Calculated properties

When Cd on the Hf site in hafnium mononitride in Fm3̄m is calculated with r²SCAN, the net Bader charge of cadmium is 1.08 e, the local magnetic moment on Cd is 0 μB, the defect relaxation volume is 3.3 Å^3 and the shortest Cd-N interatomic distance is 2.34 Å.
We ran optB88-vdW//rev-vdW-DF2 on the reaction Ir(Me-amd)(CO)2* → Ir(Me-amd)(CO)* + CO* on Ir(111) precovered with 7.4 Si per nm² (1.61 nm² cell, Me-amd: N,N'-dimethylacetamidinate) (remark: the same calculation in rev-vdW-DF2 missed its lab check on clean surfaces' barriers; the barrier may be far too high, as the path may not begin at the reactant's lowest pose) and found that its transition-state energy relative to the gas-phase reactant is -1.22 eV.